Simulation summary

With r²SCAN, we obtain for Bi2AgNi (No. 164) a density of states within about 0.2 eV of the Fermi level of 0.372 states/eV per atom and a mean Fermi velocity of 7.331 10⁵ m/s.
With GGA-PBEsol, we obtain for the (100) facet of Sn2AuPdSr (No. 129) (9.3 Å thin film) a density of states within about 0.2 eV of the Fermi level of 0.541 states/eV per atom.
With SOGGA, we obtain for the (11-20) surface of InSnSb (P63mc) (8.5 Å film) a density of states within about 0.2 eV of the Fermi level of 0.341 states/eV per atom.
With HSE03+SOC, we obtain for hcp Sn a density of states within about 0.2 eV of the Fermi level of 0.469 states/eV per atom and a mean Fermi velocity of 13.38 10⁵ m/s.
With r²SCAN, we obtain for a thin film exposing the (110) face of Pt5Ta (slab thickness ca. 14 Å, Miller indices {311} in the underlying cubic lattice, Rh substitution at the outermost Pt positions) a density of states within about 0.2 eV of the Fermi level of 0.836 states/eV per atom.
Calculations on a freestanding sheet of V3Te2 (No. 139) (2-layer slab) with r2SCAN+rVV10 yield a density of states within about 0.2 eV of the Fermi level of 0.705 states/eV per atom.
With HSE, we obtain for AgAuMg2 (No. 225) a density of states within about 0.2 eV of the Fermi level of 0.239 states/eV per atom and a mean Fermi velocity of 14.43 10⁵ m/s.
Calculations on the (110) facet of CdPd (No. 123) (8.5 Å thin film) with mBEEF yield a density of states within about 0.2 eV of the Fermi level of 0.444 states/eV per atom.